{"compound": "monoclinic ZrO2", "space_group": "P21/c", "system": "La on Zr's site next to Sc on Zr's site, charge -1, spin 1/2, about C1 symmetry, nucleus: Zr with 7 O at 2.06 to 2.23 Å, 3.11 Å from the atom with the most spin", "method": "PBEsol on HSE06 geometries", "remark": "this charge is never the stable one", "C_Q(⁹¹Zr) [MHz]": -19.0, "net spin within the atom's Voronoi cell [electrons]": -0.004}
{"compound": "ZrHfO4", "space_group": "Pc, monoclinic", "system": "complex formed by W substituting for Hf and C substituting for O (WHf–CO), polar orthorhombic phase, Hf and Zr in alternate (001) planes, charge -1, spin 1/2, on the O site with 1 Hf and 2 Zr at a mean 2.11 Å, about C1 symmetry, nucleus: Zr with 7 O at 2.04 to 2.24 Å, 3.41 Å from the atom with the most spin", "method": "HSE06", "remark": "not checked against measurements", "C_Q(⁹¹Zr) [MHz]": -19.2, "η_Q": 0.55}